[transition-state theory on ωB97M-V//r2SCAN+rVV10] silanol-terminated SiO₂(101) in the α-cristobalite structure, αOH = 4.9 OH/nm² (single silanols only), reaction O-H* + BCl3 → O-BCl2* + HCl (first ligand exchange), slab model with a 1.63 nm² lateral cell (remark: r2SCAN+rVV10 missed its lab check on barriers; a lower path may exist; other bonds change too): log10 of the rate constant in s⁻¹ from the adsorbed state at 300 °C = 9.0, log10 of the rate constant in s⁻¹ from the adsorbed state at 400 °C = 9.5